| compound | space group | functional | bulk modulus B [GPa] |
|---|---|---|---|
| Mn3Fe2Co3 | Pmm2 | MACE-MPA-0 (machine-learned potential) | 152 |